Simulation summary

HSE06 predicts that the (110) CaBiO2I surface (space group Cmcm, orthorhombic) (film thickness 20.9 Å) has an E_vac − E_CBM of 2.09 eV.
optPBE-vdW predicts that magnesium on the manganese site in MnPd5S (space group P4/mmm, tetragonal) (1 out of 4) (remark: doubtful: it includes the strain energy of another functional's geometry) has a ΔE_sub of -1.37 eV.
TM gives Te substituting for Se in a sheet of ScAgP2Se6 (1 in 18) a calculated maximum bandgap in the neighbourhood of the Fermi energy of 1.661 eV and a calculated energy gap between occupied and unoccupied states of 1.661 eV.
HSE06 predicts that Hf3Co2Ni2Si5 (space group Pmm2, orthorhombic) has a density of states within about 0.4 eV of the Fermi energy of 0.381 states/eV per atom.